* Ga₉Cu₂Sc₃ [C2/m, No. 12], zirconium dopant on a scandium site (ZrSc) (next to 2 Cu and 10 Ga), site fraction 1/6: DFT-PBEsol N(E) within ~0.4 eV of EF 0.324 states/eV per atom
* Al₈Mo₃ [C2/m, No. 12]: optB88-vdW N(E) within ~0.4 eV of EF 0.190 states/eV per atom
* MoN [P3m1, No. 156], ruthenium dopant on a molybdenum site (RuMo), site fraction 1/18: DFT-r2SCAN N(E) within ~0.4 eV of EF 0.497 states/eV per atom
* CaPt6B2 [P-31m], neutral B vacancy, 27-atom cell: DFT-r2SCAN N(E) within ~0.4 eV of EF 0.337 states/eV per atom